First-principles data

- Sn<sub>4</sub>Si<sub>3</sub>C (space group P3m1), +0.75% equibiaxial strain in (0001): DFT-PBEsol atomic volume 24.4 Å³/atom
- ZnCaPH (space group R-3m): rev-vdW-DF2 Debye temperature from elastic constants 475.4 K
- CaPtAs2O8 (space group C2/m), -1% biaxial strain in the (001) plane: PBE0 calculated E<sub>g</sub> (direct) 4.353 eV, strain energy 1.169 meV per atom, average in-plane stress (tensile positive) -1.407 GPa
- CaBaGe<sub>4</sub>S<sub>10</sub> (space group P1): DFT-PBEsol ΔE<sub>f</sub> -0.76 eV per atom
- HfCu<sub>2</sub>Ba<sub>2</sub>Se<sub>3</sub>S<sub>2</sub> (space group C2/m): MACE-MPA-0 (machine-learned potential) G<sub>VRH</sub> 21.83 GPa, Young's modulus (Voigt–Reuss–Hill average) 56.63 GPa, largest normal-mode wavenumber at the simulation cell's Brillouin-zone center 263.1 cm-1, mixing energy relative to Ba<sub>2</sub>Cu<sub>2</sub>HfS<sub>5</sub> and Ba<sub>2</sub>Cu<sub>2</sub>HfSe<sub>5</sub> in the C2/m structure 4.236 meV per atom, polycrystalline Poisson's ratio ν (Hill average) 0.297, polycrystalline longitudinal sound velocity 3.572 km s⁻¹
- YBr3 (space group R-3): BEEF-vdW atomic volume 37.9 Å³/atom
- MnCoPtNi intermetallic (space group Pmmm), -1.5% equibiaxial strain in (001): DFT-PBEsol (remark: without LO-TO splitting) highest-frequency Γ mode without LO–TO splitting 283 cm-1
- RuCu<sub>8</sub> intermetallic (space group I4/mmm), at p = 3 GPa: DFT-r2SCAN volume change -1.621 %
- α′-Ag3In (space group Pm-3m), +1% uniaxial strain along [111], other dimensions held: WC lowest optical phonon frequency at Γ (imaginary shown as negative) 96.11 cm-1
- zirconium molybdenum sulfide (Zr<sub>2</sub>MoS<sub>6</sub>) (space group C2/m): r2SCAN+rVV10 (remark: doubtful: the cells may be in different spin or electronic states, so their differences needn't come from the stated change) avg. NN distance r<sub>NN</sub> 2.501 Å, average distance from the Mo site to its 6 nearest neighbors 2.469 Å
- potassium lithium copper bromide (KLiCu<sub>2</sub>Br<sub>4</sub>) (space group I222): DFT-r2SCAN atomic volume 27.8 Å³/atom
- ZnCdMg<sub>2</sub>Se<sub>2</sub>S<sub>2</sub> (space group Amm2): AM05 atomic volume 24.1 Å³/atom
- CaMn2NP (space group Cmcm): PET-OMat-S (machine-learned potential) ΔE<sub>f</sub> -0.85 eV per atom
- NiAg<sub>2</sub>In<sub>4</sub> intermetallic (space group R-3m): MS1 density of states N(E) averaged over approximately E<sub>F</sub> ± 0.2 eV 0.419 states/eV per atom
- Zr2CN (space group P3m1): r2SCAN+SOC density of states N(E) averaged over approximately E<sub>F</sub> ± 0.4 eV 0.240 states/eV per atom
- Zr<sub>3</sub>O<sub>2</sub>S (space group P6<sub>3</sub>/mmc): DFT-HSE06 (remark: doubtful: it includes the strain energy of another functional's geometry) ΔE<sub>f</sub> -2.08 eV per atom